DFT results

amorphous In-Ga-Zn oxide (In:Ga:Zn = 3:1:1), Ga atom (bonded to 5 O; 3.76 Å from the defect) at an O vacancy (charge 0; the missing O was bonded to 3 In; nearest metals In at 1.7 Å, In at 2.0 Å, In at 2.6 Å, Zn at 3.3 Å and In at 3.6 Å); LAK on r2SCAN geometries (remark: such values missed their lab check; a learned potential made the glass); gallium-71 quadrupolar coupling C_Q 13.1 MHz
ZnF2(110), reaction Zn* + 2 F* + 2 NH3(g) → Zn vacancy + ZnF2(NH3)2(g) at a top Zn atom (originally bonded to 5 F), 1.65 nm² cell; HSE06-D3(BJ)//r2SCAN+rVV10 (remark: not checked against measurements); net reaction energy per atom removed 1.86 eV